We ran HISS on hydrogen-occupied oxygen vacancy (one H) in a-In-Sn-Zn-O, metal atomic ratio In:Sn:Zn = 1:1:1 (averaged over sites) (remark: a learned potential made the glass; not checked against measurements) and found that its vacancy-filling energy per H relative to H2 gas, with charge 0 empty and +1 filled and the Fermi energy at the conduction-band minimum (negative if favorable) is -0.30 eV and its vacancy-filling energy per H relative to H2 gas, with charge +2 empty and +1 filled and the Fermi energy at the conduction-band minimum (negative if favorable) is -0.73 eV.

When the V_O+H complex in a-InSiO with In:Si = 14:1 (averaged over sites) is calculated with r²SCAN (remark: a learned potential made the glass; not checked against measurements), the vacancy-filling energy per H relative to H2 gas, with charge +2 empty and +1 filled and the Fermi energy at the conduction-band minimum (negative if favorable) is 0.28 eV.

We ran DD-PBE0 on hydrogen-occupied oxygen vacancy (one H) in a-In-Ga-Zn-O, metal atomic ratio In:Ga:Zn = 5:1:6 (averaged over sites) (remark: a learned potential made the glass; not checked against measurements) and found that its vacancy-filling energy per H relative to H2 gas, with charge 0 empty and +1 filled and the Fermi energy at the conduction-band minimum (negative if favorable) is -0.16 eV.